DFT results

transition-state theory on RPBE//r²SCAN+rVV10 gives the reaction PCl3(g) → PCl2* + Cl* (dissociative adsorption) at the two atoms of one dimer (bare Si and bare Si) on otherwise Cl-passivated Si(001)-(2 × 1) surface (A$_{cell}$ = 2.36 nm²) (remark: r2SCAN+rVV10 missed its lab check on barriers) a log10 of the reaction rate per free site (s⁻¹) from the gas phase at 1 Torr and 600 °C of 0.2, a log10 of the reaction rate per free site (s⁻¹) from the gas phase at 1 Torr and 800 °C of 0.4 and a log10 of the reaction rate per free site (s⁻¹) from the gas phase at 1 Torr and 1000 °C of 0.6.
transition-state theory on rev-vdW-DF2//r²SCAN+rVV10 predicts that the reaction O-HfCl3* + NH3 → O-HfCl2(NH2)* + HCl (co-reactant's ligand exchange; following O-H* + HfCl4 → O-HfCl3* + HCl; the grafted Hf is bonded to one O and one OH of the surface) on α-cristobalite SiO$_{2}$(101) with 4.9 single Si-OH groups per nm² (in-plane supercell area 1.63 nm²) (remark: r2SCAN+rVV10 missed its lab check on barriers; the products lie above the transition state; the saddle may be that of another motion) has a log10 of the reaction rate per free site in s⁻¹ from the gas at 1 Torr and 300 °C of -1.6, a log10 of the reaction rate per free site in s⁻¹ from the gas at 1 Torr and 400 °C of -0.8, a log k (base 10, s⁻¹) referenced to the adsorbed state, T = 100 °C of -7.6, a log k (base 10, s⁻¹) referenced to the adsorbed state, T = 200 °C of -2.9, a log k (base 10, s⁻¹) referenced to the adsorbed state, T = 300 °C of 0.2 and a log k (base 10, s⁻¹) referenced to the adsorbed state, T = 400 °C of 2.3.
transition-state theory on HSE06-D3(BJ)//r²SCAN+rVV10 with a ωB97M-V cluster correction predicts that the reaction SiH3(g) + Cl* → SiH3Cl(g) (abstraction by a radical) at a surface Ge atom next to Ge on Cl/Si(001)-(2×1) (in-plane supercell area 2.36 nm²) (remark: r2SCAN+rVV10 missed its lab check on barriers; a barrierless path may exist) has a log10 of the reaction rate per free site in s⁻¹ from the gas at 1 Torr and 400 °C of 4.2, a log10 of the reaction rate per free site in s⁻¹ from the gas at 1 Torr and 600 °C of 4.2, a log10 of the reaction rate per free site in s⁻¹ from the gas at 1 Torr and 800 °C of 4.2 and a log10 of the reaction rate per free site in s⁻¹ from the gas at 1 Torr and 1000 °C of 4.3.